Simulation summary

[LAK] B19 RhMo [Pmma] (remark: not checked against measurements; the lattice has imaginary phonons at 295 K in one or more functionals): ballistic conductance per area (across the (111) plane) = 1.27 ×10¹⁵ S/m², ballistic conductance per area (mean over all planes) = 1.20 ×10¹⁵ S/m²
[DFT (r2SCAN)] amorphous InGaZnO4 with a low mass density of 5.24 g cm⁻³, Ga atom (neighbours O at 1.81, 1.91 and 1.92 Å; nearest metal Zn at 2.75 Å; 1.82 Å from the defect) with the most spin in its sphere at an O vacancy (charge +1; the missing O was bonded to 2 Ga and 1 Zn; nearest metals Ga at 1.8 Å, Ga at 1.8 Å, Zn at 2.1 Å, Zn at 2.9 Å and Zn at 3.6 Å) (remark: a learned potential made the glass; the structure isn't a minimum in HSE06; this form is never the stable one in HSE06): net s spin on the atom (in its PAW sphere) = 0.129 electrons, net p spin on the atom (in its PAW sphere) = 0.123 electrons, net d spin on the atom (in its PAW sphere) = 0.003 electrons
[binary-encounter-Bethe (BEB) theory on Hartree-Fock orbitals with an ωB97M-V threshold] gaseous (SiMeCl2)2, name: 1,1,2,2-tetrachloro-1,2-dimethyldisilane: peak total electron-impact ionization cross section = 22.8 Å²
[ωB97M-V//r²SCAN+rVV10] amorphous SiO2 surface with an OH density of 4.1 nm⁻², reaction O-H* + SiH3(NEt2) → O-SiH3* + HNEt2 (first ligand exchange), surface supercell of 1.45 nm² (remark: r2SCAN+rVV10 missed its lab check on barriers; one patch of a glass that a learned potential made): activation barrier (from an intermediate) = 0.14 eV, transition-state energy (relative to the separated reactants) = -0.94 eV, reverse barrier (from the adsorbed products) = 0.40 eV, overall barrier (largest rise from any state to a later one, desorption included) = 0.64 eV
[ωB97M-V//ωB97X-D3(BJ)] gaseous WCp, name: (cyclopentadienyl)tungsten (remark: not checked against measurements; a ground state's spin is unsure; a structure keeps a stray imaginary mode; the ion may have a lower form): adiabatic ionization energy = 6.20 eV
[rev-vdW-DF2] Al(CH3)2Cl2* → Al(CH3)2Cl* + Cl* on Al/Rh-terminated RhAl(110) (remark: this method puts whole depositions too far uphill): reaction energy (each species adsorbed separately) = -0.44 eV
[ωB97M-V//r²SCAN+rVV10] acetic acid adsorbed on hydroxylated monoclinic HfO2(001), with 7.6 bridging OH per nm², coverage 0.95 per nm², reacted: split into C2H3O2 (on Hf) and H (on O), 1 O-H bond opened (remark: not checked against measurements; other products may be lower): reactive adsorption energy from the gas (negative if exothermic) = -1.71 eV
[DFT (PBEsol)] perovskite-type SrTiO3 in which barium replaces 4 of the strontium atoms in 8 formula units, one quasi-random cell, (001) film clamped to the lattice of SrVO3, space group P42mc, pseudocubic axes a ≤ b, single domain at 0 K and fixed strain (remark: the same calculation in r2SCAN+rVV10 missed its lab check; for one orientation of the dopants; the cell is polar, so this may be a frozen ferroelectric's response; r2SCAN+rVV10 missed a lab check of how strain shifts anatase's soft mode; omits the quantum motion that keeps real SrTiO3 non-polar): polarization induced by 1 MV/cm (normal to the film, in the softer sense) = 1.82 μC/cm², energy density stored at 1 MV/cm (normal to the film, in the softer sense) = 0.93 J/cm³
[PBE0-D3(BJ)//ωB97X-D3(BJ)] reaction PHF2(g) → PHF(g) + F(g) (remark: not checked against measurements): bond dissociation energy at 0 K = 5.02 eV
[transition-state theory on HSE06-D3(BJ)//r²SCAN+rVV10 (no better than guessing on published processes)] Cl/Si(100)-(2×1) (1 Cl per dimer atom) vs a-SiO2 (OH density 4.1 nm⁻²), initial uptake of HfCl4 with no inhibitor, p_precursor = 10 Pa (remark: r2SCAN+rVV10 missed its lab check on sticking probabilities; first steps on ideal surfaces, not a film's selectivity; one patch of a glass that a learned potential made; the limits are for a further step that takes 1 s or no time; the slab has a lower form; this approach missed its lab check on selectivity; uptake on Cl-terminated Si is rough): lower limit of log10 of the uptake rate on Cl-terminated Si over that on SiO2 (150 °C) = -37.4, lower limit of log10 of the uptake rate on Cl-terminated Si over that on SiO2 (250 °C) = -33.3, lower limit of log10 of the uptake rate on Cl-terminated Si over that on SiO2 (350 °C) = -30.5, upper limit of log10 of the uptake rate on Cl-terminated Si over that on SiO2 (150 °C) = -27.7, upper limit of log10 of the uptake rate on Cl-terminated Si over that on SiO2 (250 °C) = -23.3, upper limit of log10 of the uptake rate on Cl-terminated Si over that on SiO2 (350 °C) = -20.3
[ωB97X-D3(BJ)] gaseous InO⁺, triplet, in loosely held pieces, cation of: indium monoxide: In-O distance = 2.921 Å
[r²SCAN molecular dynamics] Si(100)-(2×1), with one OH and one H on each dimer, and every OH on the same side of the row, then modified (OH replaced by F: 2.5 per nm²), recoil ejection of F from the surface, kick along the outward normal to the F atom, which has 1 F-Si bond to the surface and lies 0.60 Å below the highest atom, 1.18 nm² cell at 0 K, one trajectory after a recoil of 6.895 eV: kinetic energy of the F along the normal (at 6.72 fs) = 5.32 eV, kinetic energy of the F along the normal (at 14.71 fs) = 3.50 eV, kinetic energy of the F along the normal (at 23.71 fs) = 2.30 eV, kinetic energy of the F along the normal (at 34.21 fs) = 1.61 eV, kinetic energy of the F along the normal (at 47.71 fs) = 1.19 eV, kinetic energy of the F along the normal (at 62.71 fs) = 1.00 eV
[HSE06 (relaxed in HSE06)] N on O's site in amorphous In-Ga oxide (In:Ga = 1:2), at an O site originally bonded to Ga at 1.88 Å, Ga at 1.94 Å, Ga at 2.03 Å, Ga at 2.07 Å (remark: a learned potential made the glass; not checked against measurements, and a related check on crystals missed; one site in one model): reaction energy of filling the O vacancy (negative if favourable) (from ½N2, charge 0 when empty and -1 when filled, Fermi level at the conduction band minimum) = 0.28 eV, reaction energy of filling the O vacancy (negative if favourable) (from ½N2, charge +2 when empty and -1 when filled, Fermi level at the conduction band minimum) = -0.08 eV
[r²SCAN+rVV10] clean Co(0001), Hf atom (in Cl3Hf; bonded to 3 Cl, and to 2 Co of the surface) of the adsorbed product of the step HfCl4 → HfCl3* + Cl*, coverage = 1.19/nm2 (remark: the product may have lower forms): shortest bond length Hf-Cl = 2.35 Å, longest bond length Hf-Cl = 2.38 Å, shortest bond length Hf-Co (to the surface) = 2.36 Å, longest bond length Hf-Co (to the surface) = 3.13 Å, height above the adsorbate-free surface's top heavy atom = 2.2 Å
[CCSD(T)//ωB97X-D3(BJ)] the gas-phase dissociative ionization e⁻ + TiF2(OH) → TiF2 + OH⁺ + 2 e⁻ (remark: not checked against measurements): thermochemical threshold energy at 0 K = 18.28 eV
[RPBE ΔSCF on r²SCAN+rVV10 geometries] clean Ru(0001), N atom (bonded to 3 Ru of the surface) of adsorbed atomic N, coverage = 0.99/nm2: core-level N 1s binding energy (from the Fermi level, calibrated to one measured line) = 397.09 eV
[DFT-LDA] (Al, Ta) co-doped rutile TiO2 with 1 Al and 1 Ta on Ti sites in 8 formula units, (101) epilayer commensurately strained on RuO2, most stable atomic arrangement identified, sp. gr. P1, crystallographic axes of ideal rutile (remark: not checked against measurements; for one orientation of the dopants): lattice constant a = 4.576 Å, lattice constant b = 4.430 Å, lattice constant c = 2.940 Å, volume per formula unit = 29.79 Å³, largest deviation of a cell angle from 90° = 1.0 degrees
[transition-state theory on rev-vdW-DF2//r²SCAN+rVV10] amorphous Al2O3 surface with an OH density of 7.2 nm⁻², reaction [C2H5O]* + Mo(NtBu)2(NMe2)2 → NMe2* + [C2H5O]Mo(NtBu)2(NMe2) (Mo(NtBu)2(NMe2)2 = bis(tert-butylimido)bis(dimethylamido)molybdenum) at a full inhibitor layer of ethanol (bound by EtOH + OH* → C2H5O* + H2O; 5.4 per nm²), less one molecule per cell,, A = 1.11 nm², P = 10 Pa (remark: not checked against measurements; crowded by its periodic images; from a constrained structure, not a true saddle; one patch of a glass that a learned potential made; the constraint may raise the top; the slab has a lower form; with estimated vibrations): Arrhenius activation energy of the reaction from the adsorbed state (250 °C) = 1.89 eV, log10 of the rate constant of the reaction from the adsorbed state in s⁻¹ (250 °C) = -10.1
[DFT (PBEsol)] t-phase HfO2 (P42/nmc) with 6.25% Y (cation-site basis) and 1.56% compensating O vacancies (O-site basis), on a (111) polar-phase template at +1% epitaxial strain, in its own energetically favored orientation, one Hf30Y2O63 quasirandom configuration (remark: not checked against measurements; the tetragonal cell is distorted, and is tetragonal only on average): mean optical permittivity = 5.07
[rev-vdW-DF2//r²SCAN+rVV10] α-AlF3(01-12), five-coordinated site, reaction Al(NH3)* + NH3(g) → Al(NH3)2* at a top Al atom (originally bonded to 5 F), cell area 1.92 nm² (remark: not checked against measurements; a state may be metastable): reaction energy of the ligand's uptake = 0.38 eV
[optB88-vdW//r²SCAN+rVV10] a-Si3N4 slab terminated by NH2 (4.3 nm⁻²) and NH (4.3 nm⁻²), reaction [C6H5S]* + MoCl5 → Cl* + [C6H5S]MoCl4 at a full inhibitor layer of benzenethiol (bound by PhSH + NH2* → C6H5S* + NH3; 3.4 per nm²), less one molecule per cell,, supercell area of 1.16 nm² (remark: not checked against measurements; from a constrained structure, not a true saddle; its edge-sharing tetrahedra may be unusually reactive; one patch of a glass that a learned potential made; the slab has a lower form): transition-state energy (relative to the separated reactants) = 0.74 eV, activation barrier (from the adsorbed state) = 2.14 eV
[ωB97M-V/SMD//B3LYP-D4 with 12 explicit outer waters] aqueous [In(C10H12N2O8)(OH)]²⁻, capped trigonal prismatic, singlet, ligand bound by 2 amine N and 4 carboxyl O; ligand, in any protonation state: ethylenediaminetetraacetate: total intrinsic atomic orbital charge on the outer waters = -0.67 e
[DFT (r2SCAN)] amorphous multicomponent oxide with In, Ga and Zn cations in a mole ratio of 1:3:6, O atom (bonded to 1 Ga and 2 Zn; to 2 Ga and 1 Zn without the defect; 3.68 Å from the defect) at interstitial H (charge +1; as a hydroxyl; nearest metals Ga at 2.4 Å, Zn at 2.4 Å, Zn at 2.6 Å, Ga at 3.2 Å and Zn at 3.4 Å) (remark: such values missed their lab check; a learned potential made the glass): quadrupole coupling C_Q of ¹⁷O = -2.92 MHz, field-gradient asymmetry η = 0.42
[ωB97M(2) with measured sublimation enthalpies and rev-vdW-DF2's formation energy of the solid] overall reaction Ni(CO)4(g) + 2 SiH2I2(g) = NiSi2(s) + 4 CO(g) + 2 H2(g) + 2 I2(g) (remark: the same calculation in ωB97M-V missed its lab check): reaction enthalpy at 298 K = 5.58 eV
[r²SCAN with half a core hole] Ga2O3 in the amorphous phase, O atom (neighbours Ga at 1.84 Å (which has 5 O), Ga at 1.93 Å (6 O), Ga at 2.12 Å (5 O), Ga at 2.15 Å (5 O)), pristine structure from quench run 1, 1 eV line broadening, absolute energy scale set by the measured peak of ZnO (remark: such values missed their lab check; a learned potential made the glass): onset of the O K-edge absorption (where the cross-section reaches 0.25 Mb) = 533.07 eV, centroid of the O K-edge absorption (over 528 to 548 eV) = 539.46 eV, peak energy of the O K-edge absorption (1st of 3 peaks) = 536.2 eV, peak energy of the O K-edge absorption (2nd of 3 peaks) = 538.8 eV, peak energy of the O K-edge absorption (3rd of 3 peaks) = 540.4 eV
[hybrid DFT (HSE06)] cubic boron nitride, Cl_i center (remark: a lower state may be missing; the host's gap may be too narrow; this method missed its lab check): transition level above valence band (+1/0) = 3.42 eV, transition level below conduction band (+1/0) = 2.37 eV
[r²SCAN+rVV10] lone hafnium atom on a free-standing one-layer 1H-MoSe2 membrane with one vacant Se column (two Se atoms missing) (remark: this method missed its lab check): binding energy (at its deepest site, against the free atom, positive if bound) = 6.27 eV, energy relative to the free atom (at the transition state for passing through) = -4.08 eV, energy relative to bulk Hf (at its deepest site) = 0.41 eV, energy relative to bulk Hf (at the transition state for passing through) = 2.60 eV, energy relative to an adatom on the pristine sheet (at its deepest site) = -3.95 eV, energy relative to an adatom on the pristine sheet (at the transition state for passing through) = -1.77 eV
[r²SCAN+rVV10] clean W(110), full inhibitor layer of 1-hexene (bound by BuCHCH2 → C6H11* + ½ H2), surface cell area 1.48 nm², 3.4 molecules nm⁻²: mean length of the C-W bonds to the surface = 2.35 Å, mean Bader charge of a molecule's largest adsorbed fragment = -1.00 e, change in the cell's dipole moment from the uninhibited surface (positive if its positive end points outward) = 1.58 e Å
[RPBE//rev-vdW-DF2] RhCl3(ad) + H(ad) → RhCl2(ad) + HCl(ad) on RhSi(011) (MnP prototype, Si termination, b < a < c) (remark: this method puts whole depositions too far uphill): reaction energy (each species adsorbed separately) = 0.52 eV
[r²SCAN+rVV10] HCl on defective single-layer MoS2 (unsupported), with 1 in 16 S sites of the top S layer vacant, coverage 0.72 × 10¹⁴ cm⁻², molecular state: net Bader charge on the adsorbate = -0.05 e, vacuum level shift on adsorption = 0.21 eV
[r²SCAN+rVV10] HCHO adsorbed on bare Cu(111), coverage 1.14 per nm², intact (remark: this method missed its lab check): adsorption energy (negative if bound) = -0.55 eV
[HSE06 + Boltzmann transport with a constant mean free path] Sn3PdBa [I4mm], DFT-r2SCAN optimised crystal structure (remark: not checked against measurements): transverse orbital magnetoresistance Δρ/ρ (averaged over three axes, with field times mean free path at 100 T nm) = 2.2 %, transverse orbital magnetoresistance Δρ/ρ (averaged over three axes, with field times mean free path at 1000 T nm) = 53 %, longitudinal orbital magnetoresistance Δρ/ρ (averaged over three axes, with field times mean free path at 100 T nm) = 1.4 %, longitudinal orbital magnetoresistance Δρ/ρ (averaged over three axes, with field times mean free path at 1000 T nm) = 22 %